First-principles data

| compound | symmetry | case | method | result | experiment |
|---|---|---|---|---|---|
| rhombohedral Cd₅SSe₂Te₂ | #160 | - | DFT (PBE) | lattice constant a 4.465 Å; lattice constant c 54.74 Å | - |
| trigonal CSi | #156 | B substituting for C (site 5 of 5), 1 of 20 replaced | DFT (PBE) | lattice constant a 3.101 Å; lattice constant c 12.74 Å; mean distance from the doped site to its 4 nearest neighbours 1.956 Å; change in volume per atom 1.096 % | - |
| trigonal Ru-Co-Al compound Ru₃CoAl₆ | #156 | - | DFT (PBEsol) | lattice constant a 4.128 Å; lattice constant c 10.03 Å | - |
| monoclinic AsGa₃Sb₂ | #6 | Sn substituting for Ga (site 3 of 6), 1 of 12 replaced | DFT (PBEsol) | lattice constant a 7.392 Å; lattice constant b 4.274 Å; lattice constant c 10.41 Å; mean distance from the doped site to its 4 nearest neighbours 2.790 Å; change in volume per atom 2.824 % | - |
| ZnTe | F-43m | - | DFT (PBE) | lattice constant a 6.181 Å; density 5.428 g/cm³; mean distance to the nearest neighbour 2.676 Å; mean distance from Te to its 4 nearest neighbours 2.676 Å | a = 6.09 Å (zincblende, 300 K), density 5.72 g/cm³ |
| TiO2 | Pnma | - | DFT (PBEsol) | lattice constant a 5.907 Å; lattice constant b 3.718 Å; lattice constant c 9.009 Å | - |
| monoclinic Mg₂YB₆ (magnesium yttrium boride) | #10 | Hf substituting for Y, 1 of 4 replaced | DFT (PBEsol) | lattice constant a 3.142 Å; lattice constant b 3.607 Å; lattice constant c 8.202 Å; mean distance from the doped site to its 12 nearest neighbours 2.516 Å; change in volume per atom -2.002 % | - |
| hexagonal NbS₂ (niobium sulfide) | #194 | Bi substituting for Nb, 1 of 8 replaced | PBE+D3(BJ) | lattice constant a 3.380 Å; lattice constant c 11.49 Å; mean distance from the doped site to its 6 nearest neighbours 2.689 Å; change in volume per atom 4.774 % | - |
| Se | P3121 | - | DFT (PBEsol) | lattice constant a 4.029 Å; lattice constant c 5.132 Å | a = 4.36, c = 4.95 Å (gray (hexagonal)) |
| monoclinic C₂SiTi | #8 | N substituting for C (site 3 of 10), 1 of 20 replaced | DFT (r2SCAN) | lattice constant a 26.30 Å; lattice constant b 3.195 Å; lattice constant c 5.559 Å; mean distance from the doped site to its 4 nearest neighbours 1.933 Å; change in volume per atom -0.519 % | - |
| cubic ordered CdSe₀.₇₅S₀.₂₅ | #215 | P substituting for S, 1 of 4 replaced | DFT (PBE) | lattice constant a 6.132 Å; mean distance from the doped site to its 4 nearest neighbours 2.526 Å; change in volume per atom -0.060 % | - |
| monoclinic In₂AlGaN₄ (indium aluminum gallium nitride) | #6 | - | DFT (PBE) | lattice constant a 5.414 Å; lattice constant b 3.355 Å; lattice constant c 5.917 Å | - |